{"compound": "Si dangling bond (backed by three N) with added Cl near the interface of SiO2 on Si3N4", "system": "6.8 angstroms inside the Si3N4 (amorphous) from interface 1", "method": "TASK", "remark": "one site in one model; a metastable level in HSE06; the glass itself may hold the carrier; a lower structure may be missing; the passivant doesn't stay bonded at the defect; the defect moves or rebonds away from this site; the same calculation in HSE06 missed its lab check", "thermodynamic transition level ε(+2/+1) relative to the valence band maximum of amorphous Si3N4 [eV]": 0.21}